DFT results

bare Si(001)-2×1 surface, reaction Si3H8(g) → SiH(SiH3)2* + H* (dissociative adsorption) at the two atoms of one dimer (bare Si and bare Si), slab model with a 2.36 nm² lateral cell
functional: transition-state theory on r2SCAN+rVV10
remark: this method missed its lab check on barriers
log10 of the rate in s⁻¹ per unoccupied site for gas-phase reactant at 1 Torr crossing the barrier at 400 °C: 3.9
log10 of the rate in s⁻¹ per unoccupied site for gas-phase reactant at 1 Torr crossing the barrier at 600 °C: 3.2
log10 of the rate in s⁻¹ per unoccupied site for gas-phase reactant at 1 Torr crossing the barrier at 800 °C: 2.8
log10 of the rate in s⁻¹ per unoccupied site for gas-phase reactant at 1 Torr crossing the barrier at 1000 °C: 2.6
log₁₀ of the first-order rate constant for reaction from the adsorbed state, in s⁻¹, at 400 °C: 10.5
log₁₀ of the first-order rate constant for reaction from the adsorbed state, in s⁻¹, at 600 °C: 10.9

α-cristobalite SiO2(101) with 4.9 single silanols per nm², etch step (*O)3Si(NH2) + H2O(g) → (*O)3Si(OH) + NH3(g) (H2O replacing NH2), 1.63 nm² cell
functional: transition-state theory on rev-vdW-DF2//r2SCAN+rVV10
remark: r2SCAN+rVV10 missed its lab check on barriers
log10 of the forward rate per vacant site (s⁻¹) from the gas at a reactant partial pressure of 1 Torr and 25 °C: -9.0
log10 of the forward rate per vacant site (s⁻¹) from the gas at a reactant partial pressure of 1 Torr and 250 °C: -4.0
log10 of the forward rate per vacant site (s⁻¹) from the gas at a reactant partial pressure of 1 Torr and 600 °C: -1.2
base-10 logarithm of the first-order rate constant in s⁻¹ for reaction of the adsorbed reactant at 25 °C: -8.7
base-10 logarithm of the first-order rate constant in s⁻¹ for reaction of the adsorbed reactant at 250 °C: 0.8
base-10 logarithm of the first-order rate constant in s⁻¹ for reaction of the adsorbed reactant at 600 °C: 5.9